Relaxed structures from a DFT study of an N vacancy near the interface of Si3N4 on GaN(1-100)

They can include metastable forms and reference structures, such as a clean host or a free molecule. Learned potentials proposed many of the starting structures, and made any amorphous part.

A periodic cell (Ga160H36N299Si100, charge +1), relaxed in HSE06:
595
Lattice="12.7344 10.3688 0 -12.7344 10.3688 0 -0.7444 -0.0573 24.4299" pbc="T T T"
Ga -8.033 12.795 0.43
Ga -4.942 12.964 0.447
Ga 7.781 12.964 0.448
Ga -1.806 2.441 0.514
N 4.558 4.466 0.527
Ga -1.793 12.809 0.524
Ga 4.684 12.791 0.451
N 4.559 14.841 0.531
Ga 1.465 2.537 0.644
N -11.306 9.612 0.618
N 1.428 9.607 0.62
N -5.042 4.609 0.701
N 1.295 4.573 0.696
N -1.887 9.69 0.693
N 10.846 9.693 0.692
Ga 1.467 12.898 0.658
N -5.042 14.977 0.701
N 1.295 14.953 0.699
N -1.904 4.455 0.752
N -1.906 14.83 0.752
Ga -1.897 7.725 0.929
Ga 1.28 7.687 0.911
Ga -8.179 7.751 0.93
Ga 4.554 7.753 0.93
N -8.002 9.694 0.857
N 4.733 9.691 0.857
Ga -1.9 18.094 0.927
Ga 1.279 18.055 0.903
Ga -5.018 7.712 0.961
Ga 7.713 7.713 0.962
N -4.965 9.652 0.98
N 7.767 9.652 0.98
Ga -0.192 10.338 1.518
Ga 12.541 10.33 1.505
N -3.395 12.319 1.543
N 9.34 12.318 1.543
N -0.183 1.917 1.556
Ga 2.953 5.141 1.56
Ga -9.706 10.333 1.625
Ga 3.03 10.343 1.637
N -9.646 12.297 1.591
N -0.191 12.292 1.555
N 3.095 12.303 1.6
N -6.482 12.361 1.578
N 6.254 12.361 1.58
Ga 2.955 15.51 1.577
Ga -3.456 5.139 1.736
Ga -0.29 5.142 1.684
Ga 6.107 5.131 1.683
Ga -3.377 10.38 1.734
Ga 9.353 10.379 1.733
Ga -3.455 15.508 1.738
Ga -0.292 15.518 1.691
Ga 6.104 15.498 1.684
N -6.63 7.066 1.838
N 2.914 7.081 1.759
N 6.102 7.064 1.839
Ga -6.512 10.422 1.79
Ga 6.219 10.425 1.793
N -0.318 17.482 1.849
N 2.914 17.466 1.758
N -3.449 7.076 1.878
N -0.317 7.094 1.852
N -3.452 17.447 1.878
Ga -0.247 2.535 3.409
N 2.965 4.502 3.442
N -0.206 9.719 3.422
Ga -6.534 12.944 3.447
Ga -3.391 12.927 3.442
Ga -0.212 12.914 3.433
Ga 3.023 12.933 3.445
Ga 9.33 12.928 3.436
Ga -9.631 12.952 3.39
N 2.971 14.89 3.441
N -0.204 20.111 3.424
N -3.424 4.496 3.547
N -0.23 4.47 3.515
N -9.77 9.731 3.478
N 2.976 9.701 3.474
Ga 6.18 12.943 3.454
N -6.61 14.879 3.51
N -3.429 14.868 3.548
N -0.243 14.868 3.512
N 6.129 14.883 3.511
Ga 2.938 7.74 3.571
Ga -6.602 7.752 3.619
Ga -3.421 7.752 3.646
Ga -0.255 7.763 3.619
Ga 6.129 7.754 3.619
Ga 9.309 7.752 3.646
N -6.569 9.719 3.586
N -3.377 9.715 3.552
N 6.166 9.716 3.587
N 9.355 9.717 3.552
Ga -0.255 18.129 3.62
Ga 2.934 18.109 3.571
N -1.79 1.924 4.396
Ga 1.371 5.144 4.404
Ga 4.544 5.162 4.438
Ga -8.177 10.344 4.445
Ga -1.77 10.349 4.423
Ga 10.953 10.341 4.429
Ga -11.367 10.366 4.38
Ga 1.377 10.353 4.381
Ga 4.551 10.353 4.442
N -8.149 12.3 4.413
N -4.973 12.303 4.411
N -1.797 12.298 4.391
N 1.4 12.306 4.368
N 4.592 12.304 4.41
N 7.764 12.304 4.411
Ga 1.371 15.511 4.404
Ga 4.535 15.529 4.43
Ga -1.827 5.141 4.465
Ga -5.018 5.156 4.463
N -8.214 7.12 4.493
N -5.02 7.107 4.528
N -1.828 7.093 4.532
N 1.354 7.092 4.482
N 4.522 7.107 4.495
N 7.711 7.107 4.529
Ga -4.968 10.352 4.471
Ga 7.76 10.354 4.472
Ga -5.015 15.525 4.464
Ga -1.824 15.514 4.461
N -1.831 17.475 4.533
N 1.352 17.478 4.482
N 1.381 4.497 6.246
N -11.361 9.729 6.219
N 1.375 9.703 6.226
Ga 1.386 12.932 6.235
Ga -1.809 2.559 6.262
Ga 1.38 2.571 6.317
N -5.01 4.516 6.291
N -1.822 4.503 6.295
N 4.552 4.523 6.272
Ga -5.012 7.75 6.344
Ga -1.827 7.74 6.344
Ga 1.364 7.746 6.304
Ga -8.191 7.753 6.321
Ga 4.541 7.756 6.321
Ga 7.72 7.75 6.344
N -8.189 9.713 6.269
N -4.981 9.706 6.284
N -1.781 9.698 6.261
N 4.543 9.71 6.269
N 7.751 9.706 6.284
N 10.95 9.7 6.264
Ga -8.155 12.947 6.267
Ga -4.981 12.937 6.271
Ga -1.798 12.926 6.258
Ga 4.572 12.944 6.262
Ga 7.747 12.937 6.271
N -5.012 14.884 6.292
N -1.822 14.877 6.295
N 1.381 14.887 6.253
N 4.552 14.897 6.271
Ga -1.831 18.107 6.347
Ga 1.362 18.112 6.302
N -0.204 1.915 7.188
Ga -3.426 5.143 7.229
Ga -0.224 5.139 7.201
Ga 2.974 5.159 7.21
Ga 6.143 5.163 7.228
N -6.607 7.116 7.244
N -3.425 7.095 7.246
N -0.222 7.088 7.218
N 2.948 7.106 7.221
N 6.125 7.115 7.245
Ga -9.778 10.34 7.181
Ga -3.378 10.338 7.174
Ga -0.193 10.335 7.189
Ga 9.349 10.337 7.178
Ga -6.581 10.354 7.168
Ga 2.95 10.351 7.178
Ga 6.147 10.357 7.167
N -9.759 12.301 7.179
N -6.58 12.311 7.206
N -3.388 12.293 7.193
N -0.197 12.29 7.185
N 2.973 12.307 7.183
N 6.156 12.312 7.207
N 9.346 12.292 7.193
Ga -3.421 15.51 7.228
Ga -0.214 15.506 7.197
Ga 2.964 15.527 7.205
Ga 6.137 15.53 7.224
N -3.429 17.465 7.247
N -0.223 17.469 7.219
N 2.948 17.487 7.221
Ga -0.203 20.694 7.195
N -0.208 4.485 9.03
N 2.982 4.531 9.049
Ga -0.242 7.726 9.047
Ga 2.951 7.757 9.049
N -9.776 9.713 9.008
N -6.583 9.725 8.975
N -3.389 9.68 8.982
N -0.181 9.681 9.022
N 2.959 9.712 9.007
N 6.151 9.725 8.975
N 9.345 9.68 8.984
Ga -0.191 12.905 9.05
Ga 2.981 12.954 9.034
N -0.21 14.858 9.031
N 2.983 14.904 9.05
Ga -0.243 18.091 9.049
N -0.182 20.051 9.025
Ga -0.196 2.537 9.071
Ga -3.391 2.552 9.053
N -3.44 4.5 9.064
Ga -3.448 7.726 9.08
Ga -9.783 7.753 9.051
Ga -6.601 7.768 9.079
Ga 6.131 7.77 9.079
Ga -3.387 12.921 9.051
Ga -9.75 12.955 9.051
Ga -6.568 12.961 9.069
Ga 6.161 12.962 9.068
N -6.59 14.904 9.061
N -3.441 14.869 9.064
N 6.145 14.905 9.06
Ga -3.45 18.093 9.081
N -1.841 7.047 9.939
N 1.352 7.092 9.947
Ga -4.976 10.35 9.874
Ga -1.798 10.289 9.91
Ga 10.933 10.285 9.914
Ga -8.165 10.398 9.873
Ga 4.565 10.402 9.871
Ga 7.754 10.35 9.875
N -1.843 17.417 9.94
N 1.351 17.463 9.948
N -1.788 1.874 9.97
N 1.418 1.908 9.992
Ga -1.825 5.095 9.954
Ga 1.378 5.135 9.967
Ga -5.026 5.154 10.047
Ga 4.578 5.177 10.019
N -8.201 7.129 9.983
N -5.039 7.106 10.038
N 4.532 7.128 9.982
N 7.693 7.106 10.038
Ga -11.337 10.319 9.997
Ga 1.397 10.323 9.993
N -1.785 12.245 9.969
N -4.972 12.313 9.994
N 1.418 12.278 9.991
N 7.761 12.314 9.995
N -8.179 12.359 10.006
N 4.553 12.362 10.006
Ga -5.024 15.523 10.047
Ga -1.823 15.462 9.952
Ga 1.378 15.501 9.965
Ga 4.576 15.544 10.016
N -4.975 9.683 11.638
N 7.759 9.683 11.639
N -8.12 9.778 11.642
N 4.614 9.779 11.641
N -1.787 9.585 11.688
N 10.948 9.584 11.691
Ga -1.761 2.457 11.834
Ga 1.46 2.523 11.844
N -1.832 4.398 11.753
N 1.406 4.466 11.785
Ga -1.901 7.643 11.766
Ga 1.296 7.735 11.756
Ga -8.248 7.821 11.787
Ga 4.485 7.824 11.787
Ga -1.759 12.826 11.829
Ga 1.459 12.892 11.839
N -1.833 14.768 11.754
N 1.406 14.836 11.785
Ga -1.902 18.01 11.767
Ga 1.296 18.101 11.758
N -5.075 4.546 11.906
N 4.609 4.616 11.88
Ga -5.08 7.761 11.899
Ga 7.653 7.761 11.899
N -11.301 9.691 11.855
N 1.433 9.692 11.853
Ga -8.168 13.039 11.879
Ga -4.935 12.963 11.861
Ga 4.565 13.039 11.875
Ga 7.798 12.963 11.862
N -5.076 14.915 11.906
N 4.61 14.986 11.881
Ga -6.507 10.412 12.545
Ga 6.225 10.413 12.545
N -0.3 6.96 12.634
Ga -3.374 10.145 12.621
Ga 9.359 10.144 12.623
N -6.56 12.333 12.646
N 6.173 12.334 12.646
N -0.301 17.328 12.635
Ga -0.235 4.962 12.712
N 2.855 7.099 12.703
Ga -0.228 10.246 12.749
Ga -0.235 15.328 12.711
N 2.856 17.468 12.704
N -0.096 1.851 12.753
Ga -3.403 4.958 12.791
Ga 2.944 5.166 12.765
N -3.463 6.94 12.765
Ga -12.963 10.244 12.752
Ga -9.596 10.332 12.768
Ga 3.138 10.333 12.767
N -3.352 12.104 12.788
N 9.382 12.104 12.789
N -0.096 12.22 12.753
Ga -3.402 15.326 12.791
Ga 2.944 15.533 12.764
N -3.464 17.309 12.766
N -6.732 7.37 12.934
N 6.002 7.369 12.933
Ga -6.615 5.3 13.044
Ga 6.121 5.301 13.045
N -9.7 12.296 12.981
N 3.034 12.297 12.981
H -6.567 12.509 13.651
H 6.165 12.51 13.651
N -8.888 9.161 14.135
N 3.846 9.162 14.134
H -0.768 9.87 14.138
H -0.769 20.242 14.142
Si -10.061 7.978 14.229
Si 2.674 7.979 14.229
N -3.772 9.195 14.203
N 8.963 9.195 14.205
Si -0.296 7.42 14.301
Si -0.296 17.787 14.302
N -3.433 3.881 14.371
N -0.31 4.046 14.353
N 3.173 4.347 14.413
Si -3.457 7.54 14.444
Si -7.276 8.552 14.353
Si 5.458 8.552 14.354
N -6.361 9.967 14.37
N 6.374 9.967 14.37
N -3.434 14.249 14.371
N -0.31 14.414 14.353
N 3.173 14.715 14.414
Si -3.457 17.908 14.444
Si -3.152 2.192 14.511
Si -0.105 2.385 14.461
Si -3.151 12.56 14.51
Si -0.104 12.754 14.46
N 1.061 8.447 14.613
N 1.061 18.815 14.612
Si -9.824 13.035 14.653
Si 2.91 13.034 14.652
N -1.853 7.507 14.962
N -6.717 15.369 14.991
N 6.018 15.368 14.991
N -1.853 17.875 14.961
N -1.567 1.776 15.12
N -1.566 12.144 15.119
Si -4.854 10.039 15.185
Si 7.879 10.039 15.185
N 1.4 2.149 15.397
N 0.288 6.29 15.426
N 1.4 12.518 15.397
N 0.288 16.657 15.427
H -1.561 0.857 15.544
Si 4.476 4.426 15.528
N -4.314 6.319 15.488
H -1.561 11.226 15.544
Si 4.476 14.794 15.528
N -4.314 16.687 15.488
N -4.148 11.595 15.625
N 8.586 11.596 15.626
N 2.878 7.151 15.692
N 2.878 17.52 15.693
N -7.158 7.576 15.753
N 5.576 7.577 15.753
N -8.467 13.027 15.811
N 4.266 13.027 15.812
Si -3.557 4.682 15.856
Si -0.364 4.827 15.853
H -1.796 7.272 15.945
Si -3.557 15.05 15.856
Si -0.364 15.194 15.853
H -1.796 17.641 15.945
Si -5.976 6.307 16.032
Si 6.759 6.308 16.033
Si 1.276 7.45 16.096
Si 1.276 17.818 16.096
N -1.961 4.855 16.516
N -5.037 9.041 16.544
N 7.695 9.043 16.544
H -5.41 13.889 16.464
H 7.324 13.89 16.464
N -1.961 15.224 16.515
Si -8.537 7.119 16.694
Si 4.198 7.119 16.694
H -6.011 8.789 16.677
H 6.722 8.788 16.676
N -4.482 3.557 16.88
N -10.515 10.482 16.905
N 2.22 10.482 16.906
N -4.481 13.925 16.88
N 4.265 5.376 16.987
N 4.265 15.745 16.987
Si 1.612 1.759 17.141
H 1.572 4.871 17.124
Si 1.612 12.128 17.142
H 1.572 15.239 17.124
N 0.634 4.504 17.238
N 0.634 14.87 17.238
Si -4.085 12.249 17.293
Si 8.648 12.249 17.293
Si -8.32 12.615 17.475
Si 4.414 12.615 17.476
N 0.791 8.026 17.571
H -2.83 9.78 17.595
H 9.903 9.78 17.596
N 0.79 18.395 17.571
N -6.126 6.261 17.893
N 6.608 6.261 17.893
Si -11.703 9.725 17.863
Si 1.032 9.725 17.863
N -0.696 9.948 17.948
N -0.697 20.317 17.948
Si -4.208 9.467 17.95
Si 8.524 9.469 17.951
N -7.961 10.977 18.035
N 4.774 10.977 18.036
Si -1.873 5.339 18.127
N -8.894 8.104 18.079
N 3.842 8.103 18.08
Si -9.311 9.848 18.103
Si 3.424 9.848 18.104
N -9.895 12.896 18.141
N 2.838 12.895 18.143
Si -1.873 15.708 18.126
Si 5.373 5.094 18.25
N -7.118 13.662 18.238
N 5.615 13.663 18.24
N 0.232 1.999 18.272
N -2.641 2.112 18.28
N -1.83 7.032 18.314
N -5.003 11.037 18.298
N 7.73 11.038 18.299
N 0.232 12.366 18.273
N -2.64 12.48 18.28
Si 5.372 15.463 18.251
N -1.83 17.402 18.312
Si -0.656 8.214 18.471
Si -0.658 18.583 18.47
Si -1.239 1.049 18.708
Si 0.364 3.698 18.726
Si -1.239 11.417 18.71
Si 0.364 14.066 18.726
H 2.339 6.189 18.86
H 2.338 16.558 18.858
N -3.402 5.131 18.976
N -4.279 8.075 18.963
N 8.455 8.076 18.962
Si -6.53 10.648 19.023
Si 6.203 10.65 19.025
N -3.403 15.5 18.976
N -1.165 4.214 19.243
N -10.649 9.848 19.242
N 2.087 9.848 19.242
N -1.165 14.584 19.242
Si -5.882 7.511 19.271
Si 6.851 7.512 19.272
Si -2.779 3.517 19.409
Si -3.202 6.839 19.39
Si 3.422 7.002 19.409
N -6.698 9.009 19.399
N 6.037 9.01 19.402
Si -2.779 13.885 19.409
Si -3.203 17.208 19.389
Si 3.42 17.371 19.408
N 4.771 5.86 19.708
N 4.769 16.23 19.708
Si 2.753 2.892 19.859
N 1.562 4.173 19.919
H -5.233 4.354 19.896
Si -6.944 13.142 19.905
Si 5.787 13.143 19.907
Si 2.751 13.259 19.862
N 1.561 14.542 19.919
H -5.234 14.725 19.897
N -0.149 8.37 20.08
H -7.4 8.934 20.129
H 5.34 8.937 20.137
N -0.151 18.739 20.079
N -1.687 10.831 20.366
N 11.047 10.832 20.365
Si -11.256 8.924 20.518
Si 1.48 8.925 20.519
N -6.718 11.548 20.508
N 6.013 11.549 20.51
N -8.426 13.641 20.501
N 4.306 13.644 20.504
N -5.786 14.216 20.59
N 6.95 14.215 20.59
N -9.92 7.829 20.811
N 2.817 7.83 20.812
N -3.291 2.829 20.933
H -0.669 3.347 20.948
N -3.292 13.198 20.932
N -2.767 6.885 21.012
N -5.856 7.232 21.002
N 6.879 7.232 21.003
N -10.631 12.185 20.997
N 2.104 12.184 21
H -0.669 13.716 20.95
N -2.765 17.256 21.01
Si 4.782 4.803 21.109
Si 4.778 15.175 21.11
H -2.056 6.181 21.218
Si -0.864 9.509 21.167
H -2.054 16.552 21.218
Si -0.865 19.879 21.166
H -5.758 6.271 21.291
H 6.983 6.273 21.291
H -9.992 11.49 21.351
H 2.75 11.5 21.363
Si 1.75 4.98 21.464
Si 1.747 15.346 21.466
Si -2.12 1.71 21.556
N -0.645 2.541 21.563
Si -2.121 12.078 21.557
N -0.646 12.909 21.563
N -12.043 9.778 21.809
N 0.692 9.775 21.811
N 3.351 5.224 21.874
Si -4.716 13.604 21.876
Si 8.017 13.603 21.877
N 3.349 15.6 21.877
Si 0.951 2.321 22.147
Si 0.949 12.687 22.151
Si -6.847 11.38 22.294
Si 5.884 11.382 22.298
N 1.159 6.385 22.361
Si -2.958 7.827 22.387
Si -5.799 8.267 22.44
Si 6.933 8.268 22.441
N 1.157 16.751 22.364
Si -2.959 18.196 22.386
H -1.169 3.906 22.468
Si 2.619 7.444 22.499
N -1.763 9.058 22.529
H -1.171 14.277 22.468
Si 2.621 17.805 22.497
N -1.764 19.43 22.529
N 1.216 3.916 22.664
N -4.224 9.031 22.651
N 8.51 9.033 22.651
N -6.993 9.591 22.673
N 5.74 9.591 22.674
N 1.217 14.282 22.665
N -7.158 15.218 22.687
N 5.576 15.22 22.686
N -4.289 4.6 22.861
N -1.283 4.846 22.868
N -5.621 12.476 22.908
N 7.114 12.475 22.909
N -4.29 14.97 22.86
N -1.283 15.217 22.869
N -10.048 9.177 23.107
N 2.686 9.177 23.109
N -2.604 11.689 23.197
N 10.134 11.69 23.199
N -8.305 11.622 23.302
N 4.429 11.624 23.308
Si 0.329 5.195 23.422
Si 4.072 5.295 23.428
Si -2.904 10.019 23.385
Si 9.828 10.019 23.383
Si -11.517 10.076 23.379
Si 1.215 10.076 23.384
Si 0.33 15.558 23.427
Si 4.072 15.664 23.433
Si -5.743 5.333 23.522
Si -8.552 9.919 23.528
Si 4.182 9.922 23.531
Si -5.743 15.703 23.522
N 1.022 1.387 23.561
Si -2.785 5.158 23.577
N -5.843 7.03 23.646
N 6.889 7.031 23.646
N 1.018 11.753 23.564
Si -2.785 15.527 23.579
N -2.847 6.819 23.734
N -8.993 6.925 23.684
N 3.735 6.921 23.686
N -2.849 17.19 23.733
H 0.009 6.81 24.088
H 0.007 17.201 24.074
H -5.768 9.848 24.425
H 6.962 9.848 24.425
